{"formula": "N13Ta8", "sg": "Pmm2, no. 25", "xc": "r²SCAN", "formation energy [eV per atom]": -1.2}
{"formula": "C19Ta20", "sg": "C2/m, no. 12", "xc": "r²SCAN", "formation energy [eV per atom]": -0.7}
{"formula": "Ag6BiCO11", "sg": "Cc, no. 9", "xc": "r2SCAN+rVV10", "formation energy [eV per atom]": -0.5}
{"formula": "CrO18W5", "sg": "P21, no. 4", "xc": "r²SCAN", "formation energy [eV per atom]": -2.2}
{"formula": "Rh3GeBi", "sg": "P-6m2", "xc": "r2SCAN+rVV10", "formation energy [eV per atom]": -0.2}
{"formula": "Ge2Nb3TaTe8", "sg": "P1, no. 1", "xc": "r2SCAN+rVV10", "formation energy [eV per atom]": -0.5}
{"formula": "Ca10(AsO4)6(O2)", "sg": "P1", "xc": "r2SCAN+rVV10", "formation energy [eV per atom]": -2.5}
{"formula": "N9Sc2TaTi6", "sg": "P-31m, no. 162", "xc": "r²SCAN", "formation energy [eV per atom]": -1.9}